Computed values

Task: estimate the PBEsol on HSE06 geometries result for Mg on Si's site in 3C-SiC in F-43m (3C polytype, charge +1, spin 3/2, about Td symmetry) (remark: such values missed their lab check; not corrected for spin contamination; values under 150 MHz may be the supercell's).
Answer: ZFS parameter D (spin-spin only) 0.00 MHz and absolute value of the rhombic ZFS parameter E (spin-spin part) 0.00 MHz

Task: estimate the r²SCAN result for C on Ge's site next to S on Ge's site in diamond-cubic Ge in Fd-3m (at the measured lattice, charge +1, C3v symmetry, atom: the defect's S, with 3 Ge as neighbours).
Answer: single-atom spring constant k<sub>max</sub> along the stiffest direction with all other atoms clamped 7.39 eV/Å², intermediate principal value of the onsite force-constant tensor Φ<sub>ii</sub> (all other atoms clamped) 7.38 eV/Å² and smallest eigenvalue of the on-site force-constant matrix with all other atoms held fixed 4.40 eV/Å²

Q: What does r²SCAN give for an O atom (bonded to 2 In and 1 Ga; 3.78 Å from the defect) at interstitial H (charge +1; as a hydroxyl; nearest metals Ga at 2.4 Å, Ga at 2.5 Å, In at 2.7 Å, Ga at 2.9 Å and Ga at 3.0 Å) in amorphous In-Ga-Zn-O (In:Ga:Zn = 2:3:1) (remark: such values missed their lab check; a learned potential made the glass)?
A: The ¹⁷O quadrupolar coupling constant C_Q is 6.21 MHz and the electric field gradient asymmetry parameter is 0.41.

Q: What does r²SCAN give for an O atom (bonded to 1 In, 1 Ga and 1 Zn; 3.99 Å from the defect) at an O vacancy holding two H (charge +2; as one H on metal and a hydroxyl; the missing O was bonded to 3 In and 1 Zn; nearest metals In at 2.0 Å, Zn at 2.3 Å, In at 2.4 Å, In at 2.8 Å and Zn at 2.8 Å) in amorphous In-Ga-Zn-O (In:Ga:Zn = 2:1:3) (remark: not checked against measurements; a learned potential made the glass; without the cell's charged background, about 0.2 eV higher per unit of positive charge; with the core hole its sign may differ)?
A: The initial-state oxygen 1s core-electron binding energy minus its mean value in the film without defects is 0.06 eV and the initial-state O 1s core-level binding energy shift relative to the same atom in the defect-free structure is 0.07 eV.

Q: What does HSE06 give for calcium at the gallium position neighboring carbon at the oxygen position in beta-gallium oxide (in its lowest form at each charge) (remark: the pair may not be bound; the supercell may bias an open shell's anisotropy; not checked against measurements)?
A: The E<sub>f</sub>(strained) − E<sub>f</sub>(unstrained) for q = -2 at E<sub>F</sub> = E<sub>VBM</sub>, hydrostatic ΔV/V<sub>0</sub> = -1.5% is 384 meV, the E<sub>f</sub>(strained) − E<sub>f</sub>(unstrained) for q = -2 at E<sub>F</sub> = E<sub>VBM</sub>, hydrostatic ΔV/V<sub>0</sub> = +1.5% is -382 meV, the strain-induced shift in formation energy under -2% in-plane biaxial strain on (001), q = -2, E<sub>F</sub> = E<sub>VBM</sub> is 763 meV, the strain-induced shift in formation energy under +2% in-plane biaxial strain on (001), q = -2, E<sub>F</sub> = E<sub>VBM</sub> is -995 meV, the formation energy relative to the unstrained crystal at -1% strain under [100] uniaxial stress, charge -2, Fermi energy at the valence band edge is 107 meV and the formation energy relative to the unstrained crystal at +1% strain under [100] uniaxial stress, charge -2, Fermi energy at the valence band edge is -110 meV.

Q: What does LAK on r2SCAN geometries give for bulk BAs (F-43m) in which Be substitutes for 6.25% of the B (N_Be = 2.3×10²¹ cm⁻³) (periodic array of neutral dopants, at the undoped r2SCAN lattice, no spin-orbit coupling) (remark: not checked against measurements)?
A: The ratio of free-hole concentration to dopant concentration is 1.

Task: estimate the HSE06 result for yttrium at the hafnium position neighboring aluminum at the zirconium position in ordered Hf<sub>0.5</sub>Zr<sub>0.5</sub>O<sub>2</sub> in Pc, no. 7 (polar orthorhombic phase, Hf and Zr in alternate (001) planes, charge -1, spin 1/2, about C1 symmetry, nucleus: O with 1 Al at 1.92 Å, 1 Zr at 2.40 Å and 1 Y at 2.43 Å, with the most spin) (remark: this charge is never the stable one).
Answer: ¹⁷O HFC principal value A<sub>ii</sub> (lowest in magnitude) 73.4 MHz, ¹⁷O principal hyperfine coupling constant (middle by magnitude) 74.8 MHz, principal component of A(¹⁷O) with the largest absolute value -297 MHz and core-polarisation term of the isotropic ¹⁷O HFCC 106 MHz

Q: What does rev-vdW-DF2 give for the reaction Ni(tmeda)Cl2* → NiCl2* + tmeda* on Ni/Si-terminated NiSi(111) precovered with 2.6 Si per nm² (1.54 nm² cell, tmeda: tetramethylethylenediamine) (remark: this method missed its lab check on clean surfaces' barriers; the saddle has no imaginary mode on a rigid slab; the surface itself rearranges; DFT didn't follow the whole path; further bonds break past the saddle)?
A: The TS energy vs. gas-phase reactant is -1.26 eV.

Task: estimate the r2SCAN+rVV10 result for Sb_6 on F-terminated TiN(111), F filling every site of the next N layer (lowest flat-lying form) (remark: an idealized termination).
Answer: min. d(Sb–Sb), intracluster 2.71 Å, shortest adsorbate–F(surface) distance 3.48 Å, net Bader charge of the cluster 0.12 e, net Hirshfeld spin moment of the cluster 0.0 μB and metal–support adhesion energy of the whole cluster, with the free cluster held in its adsorbed shape (positive if bound) 0.94 eV

Task: estimate the r²SCAN result for a Ga atom (bonded to 4 O; 2.60 Å from the defect) at an O vacancy (charge 0; the missing O was bonded to 1 In, 1 Ga and 1 Zn; nearest metals Zn at 2.1 Å, In at 2.3 Å, Ga at 2.5 Å, Ga at 2.6 Å and Zn at 3.2 Å) in amorphous In-Ga-Zn oxide (In:Ga:Zn = 3:2:1) (remark: not checked against measurements; a learned potential made the glass; with the core hole its sign may differ).
Answer: initial-state gallium 1s core-electron binding energy minus its mean value in the film without defects -0.07 eV and initial-state Ga 1s core-level binding energy shift relative to the same atom in the defect-free structure 0.08 eV

Task: estimate the r2SCAN+rVV10 result for an N atom (in C8H25HfN4; bonded to H, 2 C and Hf; donating an H bond to O) of reacted Hf(NMe2)4 (turned into C8H25HfN4 (with H from the slab, on N and O)) on aminated m-HfO<sub>2</sub>(001) with 3.8 bridging NH<sub>2</sub>/nm² and 3.8 bridging OH/nm² (coverage 0.95 per nm²) (remark: the surface is metastable, as it has a lower form; other products may be lower).
Answer: bond distance R(N–H) 1.03 Å, bond distance R(N–C) 1.47 Å, bond distance R(N–Hf) 2.43 Å, length of the hydrogen bond donated to oxygen, measured between H and the acceptor 1.79 Å and z coordinate relative to the highest non-hydrogen atom of the slab without adsorbate 1.9 Å

Q: What does r²SCAN give for interstitial oxygen near the interfaces of SiO<sub>2</sub> with the two polar faces of Al<sub>0.25</sub>Ga<sub>0.75</sub>N (0.5 Å into the amorphous SiO2 from interface 2, the N face, (000-1), of Al0.25Ga0.75N against SiO2, bonded to 2 Si at charge 0, bonded to 1 Ga + 1 Si at charge -2) (remark: one site in one model; shallow levels aren't counted; the defect moves or rebonds away from this site; its depth differs with its charge)?
A: The energetically favoured charge state with E<sub>F</sub> at the top of the Al<sub>0.25</sub>Ga<sub>0.75</sub>N valence band is 0.00 e and the lowest-energy charge state with the Fermi level at the Al<sub>0.25</sub>Ga<sub>0.75</sub>N CBM is -2 e.

Task: estimate the r²SCAN result for cadmium at the zirconium position in rock-salt zirconium nitride (remark: not checked against measurements).
Answer: elastic dipole P, with P<sub>ij</sub> = P δ<sub>ij</sub> (positive for expansion of the host) 4.1 eV

Q: What does LAK on r2SCAN geometries give for an O atom (bonded to 4 Zn; 3.71 Å from the defect) at an O vacancy (charge +2; the missing O was bonded to 2 Ga and 1 Zn; nearest metals Ga at 1.6 Å, Ga at 2.0 Å, Zn at 2.4 Å, Ga at 3.3 Å and Zn at 3.3 Å) in amorphous In-Ga-Zn oxide (In:Ga:Zn = 1:3:6) (remark: such values missed their lab check; a learned potential made the glass; includes a lasting rearrangement of the glass)?
A: The ¹⁷O quadrupolar coupling constant C_Q is 1.84 MHz.

Q: What does PBEsol ΔSCF on r2SCAN+rVV10 geometries give for a C atom (in C6H18N3Ti; bonded to 3 H and N; C-N 1.47 Å; one of 5 alike) of the adsorbed product of the step Ti(NMe2)4 → Ti(NMe2)3* + NMe2* on pristine Ta(110) (coverage 0.81 per nm²) (remark: not checked against measurements; the product may have lower forms)?
A: The core-level C 1s binding-energy shift (relative to C bonded to 3 H and N in gaseous Ti(NMe2)4, a mean over 8 such atoms, after adding the adsorbate-free surface's work function) is -0.38 eV.

Task: estimate the HSE06 result for diffusion of interstitial hafnium in zinc-blende boron arsenide (path: the lowest for long-range travel, charge 0) (remark: not checked against measurements).
Answer: lowest principal component of the activation elastic dipole tensor, transition state minus the orientation average of the ground state (positive if the crystal expands) -1.4 eV, middle eigenvalue of ΔP = P<sub>saddle</sub> − ⟨P<sub>ground</sub> state⟩, with ⟨ ⟩ the average over orientations (positive for lattice expansion) 2.0 eV and largest principal value of the saddle-point elastic dipole tensor relative to the orientationally averaged ground-state dipole tensor (positive for lattice expansion) 18.9 eV

Task: estimate the LDA result for polar orthorhombic (Pca21) Hf0.5Zr0.5O2 with Sc on 12.5% of the cation sites and Mo on 6.25% of the cation sites (stress-free, one quasi-random Hf13Zr13Sc4Mo2O64 cell) (remark: not checked against measurements).
Answer: ε<sub>∞</sub> (mean) 5.60

Q: What does PBEsol on r2SCAN geometries give for Mo solute in orthorhombic titanium disilicide in Cmcm, no. 63 (rich limits set by the pure elements or spontaneous vacancies, ignoring other compounds) (remark: the same calculation in r2SCAN missed its lab check)?
A: The equilibrium E<sub>a</sub> for Ti-vacancy-assisted diffusion from the ground-state site, Ti-rich is 8.72 eV and the equilibrium activation energy Q for diffusion via Ti vacancies in the Si-rich limit, measured from its lowest-energy site is 5.96 eV.

Q: What does DD-PBE0 + transition-state theory with r2SCAN prefactors give for H interstitial in an amorphous In-Ti mixed oxide (In:Ti = 5:1 by moles of metal) (mean over sites) (remark: a learned potential made the glass; not checked against measurements; in r2SCAN it would probably ionise first at some sites)?
A: The log10 of the hop rate (s⁻¹) for the lowest-barrier H jump between metal atoms, charge state -1, 100 °C is 3.8, the log10 of the hop rate (s⁻¹) for the lowest-barrier H jump between metal atoms, charge state -1, 250 °C is 6.4 and the log10 of the hop rate (s⁻¹) for the lowest-barrier H jump between metal atoms, charge state -1, 400 °C is 7.9.

Q: What does HSE06-D3(BJ)//r2SCAN+rVV10 give for the reaction NH3(g) + CH3* → NH2* + CH4(g) (exchange with a surface group; the molecule's H atom bonds to the surface group's C atom, and the rest of the molecule stays on the surface) at a surface Ga atom on otherwise clean GaN(10-10) with one In atom in the nearest like top site that isn't bonded to the site (a neighbouring N bears H, 1.32 nm² cell) (remark: not checked against measurements)?
A: The binding energy before reaction (negative if bound) is -1.64 eV, the energy of the separated products relative to the separated reactants is -0.86 eV, the E<sub>rxn</sub> with the gaseous product still adsorbed, relative to the separated reactants is -1.15 eV and the desorption energy of the gaseous product is 0.29 eV.

Task: estimate the r2SCAN on HSE06 geometries result for Nb on Si's site in zinc-blende SiGe in F-43m (an ordered alloy, charge 0, spin 1/2, about D2d symmetry, nucleus: Si with 4 Ge at 2.39 to 2.40 Å, 7.85 Å from the atom with the most spin, mean of 8 alike) (remark: the isotropic part lacks core polarization).
Answer: isotropic part of the ²⁹Si hyperfine tensor -1.38 MHz and anisotropic ²⁹Si hyperfine constant b (A∥ = a + 2b) 0.10 MHz

Task: estimate the rev-vdW-DF2 result for the step Mo(PF<sub>3</sub>)<sub>5</sub>* → Mo(PF<sub>3</sub>)<sub>4</sub>* + PF<sub>3</sub>* on the tetragonal polymorph of MoSi<sub>2</sub>, (110) facet, Mo/Si-terminated (remark: this method missed its lab check; only an estimate, as no saddle converged).
Answer: intrinsic activation energy of the surface step, from the adsorbed reactant 0.10 eV

Task: estimate the LAK on r2SCAN geometries result for Si-doped InSb (F-43m, 9.0×10²⁰ cm⁻³, 6.25% of In sites substituted) (periodic array of neutral dopants, at the undoped r2SCAN+rVV10 lattice, no spin-orbit coupling) (remark: the same calculation in HSE06 missed its lab check; the Fermi level is uncertain; the sampled k-points may miss some valleys).
Answer: Fermi level position with respect to the valence band edge (E<sub>F</sub> − E<sub>v</sub>) 1.175 eV and blue shift of the absorption edge 0.900 eV

Task: estimate the r2SCAN on r2SCAN+rVV10 geometries result for the adsorbed product of the step O-SiH(NMe2)2* + NH3 → O-SiH(NH2)(NMe2)* + HNMe2 (earlier: SiH(NMe2)3 binds at O-H and loses NMe2 as HNMe2) on α-cristobalite SiO<sub>2</sub>(101) with 4.9 Q³ silanols/nm² (coverage 0.61 per nm²) (remark: the product may have lower forms).
Answer: vacuum-level shift upon adsorption (vs. the adsorbate-free surface) -0.54 eV

Q: What does PBEsol on HSE06 geometries give for Rh on Zr's site in monoclinic ZrO2 in P21/c (charge -2, spin 1/2, about C1 symmetry, nucleus: O with 3 Zr at 2.04 to 2.20 Å, 4.63 Å from the atom with the most spin) (remark: this charge is never the stable one; the sign means little, as η is near 1)?
A: The quadrupolar coupling constant χ of oxygen-17 is -0.76 MHz.

Q: What does r²SCAN give for an O atom (bonded to 3 In; 3.42 Å from the defect) at interstitial H (charge -1; as a hydroxyl; nearest metals Zn at 2.5 Å, Zn at 2.6 Å, In at 2.7 Å, In at 2.7 Å and In at 2.8 Å) in amorphous In-Zn mixed oxide with a molar In-to-Zn ratio of 5:1 (remark: such values missed their lab check; a learned potential made the glass; it may ionize in a larger cell; metals trap two of the electrons, and in HSE06 such forms are almost never as stable as charge +1)?
A: The ¹⁷O quadrupolar coupling constant C_Q is 4.17 MHz and the electric field gradient asymmetry parameter is 0.47.

Task: estimate the ωB97M-V//ωB97X-D3(BJ) result for an intermediate species in the vapor-phase reaction between IrCl(CO)<sub>3</sub> and SiH<sub>2</sub>Cl<sub>2</sub> that yields Ir(SiHCl<sub>2</sub>)(CO)<sub>3</sub> and HCl (singlet, whose only reacting bonds are the old Ir-Cl and the new Ir-Si) (remark: not checked against measurements).
Answer: ΔH(298 K) relative to separated reactants -81.9 kJ/mol

Q: What does HSE06 on r2SCAN geometries give for an O atom (bonded to 1 In, 1 Ga and 2 Zn; 2.40 Å from the defect) at an O vacancy holding one H (charge -1; as H on metal; the missing O was bonded to 1 In, 1 Ga and 1 Zn; nearest metals Ga at 1.5 Å, In at 1.9 Å, Zn at 2.4 Å, Ga at 3.4 Å and Ga at 3.6 Å) in amorphous In-Ga-Zn-O (In:Ga:Zn = 2:1:1) (remark: such values missed their lab check; a learned potential made the glass; it may ionize in a larger cell; metals trap two of the electrons, and in HSE06 such forms are almost never as stable as charge +1)?
A: The ¹⁷O quadrupolar coupling constant C_Q is 3.98 MHz.

Q: What does ωB97X-D3(BJ) give for the transition state of the gas-phase oxidative addition Rh(Me-amd)(CO) + HF → RhH(Me-amd)F(CO) (singlet path; Me-amd: N,N'-dimethylacetamidinate)?
A: The imaginary-mode wavenumber (magnitude) is 1046 cm^-1 and the Hirshfeld charge of the first reactant fragment is 0.24 e.

Task: estimate the LC-ωPBE-D3(BJ)/SMD//B3LYP-D4 result for the breaking of the silicon-silicon bond in SiH(SiH<sub>3</sub>)<sub>2</sub>-SiH<sub>3</sub> (a molecular model of silicon) by the F⁻ ion in water (6 further explicit waters, etchant at 1 mol/L, direct path with no adduct) (remark: this method missed its lab check).
Answer: reactant-complex free energy at 25 °C, referenced to the free reactants 27.8 kJ/mol, relative Gibbs energy ΔG of the intermediate (bond cleaved, incoming group bound to the central atom, 25 °C, separated reactants as zero) 122.7 kJ/mol, G<sub>rel</sub> of TS2 (Si–O forming, 2 × H transfer, 25 °C, zero at isolated reactants) 132.1 kJ/mol and G(product complex) − G(separated reactants) at 25 °C -6.6 kJ/mol

Task: estimate the r2SCAN-D4//ωB97X-D3(BJ) result for the gas-phase ligand exchange HfCl4 + In(CH3)3 → Hf(CH3)Cl3 + In(CH3)2Cl (remark: not checked against measurements).
Answer: H(products) − H(reactants) at 298 K 19.4 kJ/mol

Task: estimate the r²SCAN result for three-coordinated Si defect (2 × Si, 1 × O neighbors) near the interface of Si(001) with HfO<sub>2</sub> (0.4 Å into the Si from interface 1, the upper (001) face of Si against HfO2, total charge 0, reaction: Si• + HCl → Si-Cl + H) (remark: one path at one site in one model; the released atom ends up bonded, not free; the path dips below its end; the products have a lower arrangement; not checked against measurements).
Answer: energy of the final state with respect to the neutral dangling bond plus free HCl 0.10 eV